Calculated properties

rev-vdW-DF2 gives adsorbed AlCl3 on the Al-terminated γ-phase TiAl(110) slab with a preadsorbed Br coverage of 7.3 nm⁻² (slab cell with a surface area of 1.37 nm²) (remark: the surface itself rearranges; an adsorbed state may be short-lived; the layer has a lower arrangement that the search missed; may include a further rebuilding of the surface) a minimum bond length from adsorbed-species chlorine to surface aluminum of 2.42 angstrom and a maximum Al–Cl bond distance in the adsorbate of 2.24 angstrom.
rev-vdW-DF2 gives an Al(CH3)2Cl adsorbate on Al-terminated Al3Ta(110) bearing 5.7 I atoms nm⁻² (slab cell with a surface area of 1.4 nm²) a minimum bond length from adsorbed-species chlorine to surface aluminum of 2.40 angstrom, a maximum Al–C bond distance in the adsorbate of 1.96 angstrom and an Al–Cl bond length in the adsorbate of 2.33 angstrom.
r2SCAN+rVV10 predicts that Cl2 adsorbed on an amorphous Al2O3 surface carrying 7.2 F per nm² (non-dissociative adsorption, θ = 0.90 nm⁻²) (remark: one small patch, and a learned potential made the glass; the surface is metastable, as it has a lower form) has a min. d(Cl–Al), adsorbate Cl to surface Al of 2.62 angstrom and a largest change in Cl-Cl bond length on adsorption of 0.016 angstrom.